Computed values

1. double perovskite Sr2CrSbO6 in C2/m: r2SCAN volume 12 A^3/atom